Calculated properties

Q: What does r²SCAN give for an O atom (bonded to 2 In and 1 Ga; 1.74 Å from the defect) at interstitial H (charge -1; as a hydroxyl; nearest metals In at 2.5 Å, In at 2.5 Å, In at 2.8 Å, Zn at 2.8 Å and In at 3.0 Å) in InGaZnO₄ (amorphous, quench rate = 270 K/ps) (remark: not checked against measurements; a learned potential made the glass; metals trap two of the electrons, and in HSE06 such forms are almost never as stable as charge +1; without the cell's charged background, about 0.2 eV higher per unit of positive charge; with the core hole its sign may differ)?
A: The O 1s XPS binding energy shift (initial-state approximation) referenced to the mean of all O sites in the defect-free film is -0.42 eV and the O 1s binding energy shift in the initial-state approximation, relative to the same atom without the defect is -0.65 eV.